Simulation summary

NiCoV2Si2(11-20) slab in R-3m, thickness t = 3.8 Å | PBEsol+DMFT | largest persistent d-electron local moment in the paramagnet: 2.038 μB | largest equal-time local magnetic moment of any d shell: 2.695 μB
AlAgMo3Nb3 in R3, neutral antisite niobium on the molybdenum sublattice, 32 atoms per supercell | r2SCAN | density of states within about 0.4 eV of the Fermi energy: 1.026 states/eV per atom
GaRhMg4 in I4/mcm, lead substitutional on gallium, sublattice concentration 1/4 | AM05 | density of states within about 0.4 eV of the Fermi energy: 0.377 states/eV per atom
Hf2TlC in P63/mmc, (10-10) surface, 5.7 Å film | PET-OMAD-S (machine-learned potential) | surface energy per unit area: 2.1 J m-2
GaCo3(100) slab in I4/mmm, thickness t = 7.2 Å | HSE06 (remark: doubtful: it includes the strain energy of another functional's geometry) | surface energy per unit area: 1.5 J m-2
Tl3PO4 in P63, silicon substitutional on phosphorus, sublattice concentration 1/4 | r2SCAN+SOC | energy of substitution: 1.0 eV
Zn5PdSc2 in P21/m, yttrium substitutional on scandium (10-fold site), sublattice concentration 1/8 | r2SCAN | density of states within about 0.4 eV of the Fermi energy: 0.434 states/eV per atom
ordered Zr0.25Ti0.75Se2, neutral selenium-site vacancy (next to 2 Ti and 1 Zr) in a sheet, 36 atoms per supercell | HISS (remark: doubtful: a hybrid seldom loses a moment, so this one has probably kept a false state from its start) | calculated widest band gap in the vicinity of the Fermi level: 1.206 eV | calculated ε(lowest unoccupied) − ε(highest occupied): 1.206 eV | total spin moment per cell: 0.000 μB | maximum local spin moment: 0.815 μB
PtRh2(0001) slab in P-3m1, thickness t = 6.6 Å | r2SCAN+SOC | E_vac − E_F: 5.2 eV
monoclinic CoPb2TeO6 in C2/m, gallium substitutional on cobalt, sublattice concentration 1/4 | r2SCAN+rVV10 (remark: doubtful: the moment doesn't fit the electron count, so bands are partly filled on this k-mesh) | total spin moment per cell: 8.8 μB | maximum local spin moment: 2.596 μB
InZnScY in P42/mmc | r2SCAN+SOC | average volume per atom: 23 Å³/atom
SnZrScC in P-3m1, lutetium substitutional on scandium, sublattice concentration 1/8 | SOGGA (remark: doubtful: it includes the strain energy of another functional's geometry) | energy of substitution: 0.3 eV
Ga3P2As in Pmn21, neutral gallium-site vacancy (next to 3 As and 1 P), 24-atom supercell, elemental reference states | r2SCAN | E_form: 4.0 eV
LaAsO4 in I41/a, phosphorus substitutional on arsenic, sublattice concentration 1/10 | r2SCAN+SOC (remark: doubtful: it includes the strain energy of another functional's geometry) | energy of substitution: -3.7 eV
In6Zr5Hf in Immm, scandium substitutional on zirconium (site 3 of 3), sublattice concentration 1/15 | r2SCAN | energy of substitution: -0.1 eV
RhPt3 in P4/mmm, (110) surface, 7.8 Å film | LDA (remark: doubtful) | density of states within about 0.2 eV of the Fermi energy: 1.847 states/eV per atom
VMo4Ge3 in C2/c, neutral Mo vacancy, 32-atom cell | HSE06 | density of states within about 0.4 eV of the Fermi energy: 0.464 states/eV per atom
Sc3InN2 in P63/mmc, C substituting for N, 1 in 12 | PBEsol | energy of substitution: 2.8 eV
PtNi3Zn4 in Pmmm | TM | density of states within about 0.4 eV of the Fermi energy: 0.345 states/eV per atom
ordered Hf0.75Ti0.25As(11-20) slab in P3m1, thickness t = 3.7 Å | r2SCAN (remark: doubtful) | surface energy per unit area: 1.0 J m-2
C15 Co2Ti in Fd-3m, lanthanum substitutional on titanium, sublattice concentration 1/8 | HSE06 | density of states within about 0.4 eV of the Fermi energy: 0.845 states/eV per atom
V2InYO8 in I-4m2 | PBEsol | CBM effective mass: 1.69 m₀
AgPd6Fe2, (001)-cut slab, about 8 Å thick, orientation given in the ordered crystal's axes, with nickel in place of the outermost iron | HSE06 | density of states within about 0.2 eV of the Fermi energy: 0.312 states/eV per atom | spin polarization P close to the Fermi level: -24.60 % | maximum local spin moment: 1.574 μB
Cu5Ni4 in I4/mmm | PBEsol (remark: without LO-TO splitting) | top zone-centre optical mode: 267 cm⁻¹